Formula  Method  Remark  Result
the reaction CoH(PF3)* → Co(PF3)* + H* on Co/Si-terminated CoSi2(110)  r2SCAN+rVV10//rev-vdW-DF2  the same calculation in rev-vdW-DF2 missed its lab check  energy barrier for the surface reaction from the adsorbed initial state 0.03 eV
reaction Ni(EtCp)2(g) + 28 N2O(g) → Ni(s) + 14 CO2(g) + 9 H2(g) + 28 N2(g)  optB88-vdW//rev-vdW-DF2  this method missed its lab check, putting depositions too far uphill  electronic contribution to the reaction energy -65.77 eV; ΔG_rxn (200 °C, each gas at 1 bar) -83.11 eV; ΔG_rxn (300 °C, each gas at 1 bar) -86.14 eV; ΔG_rxn (400 °C, each gas at 1 bar) -89.23 eV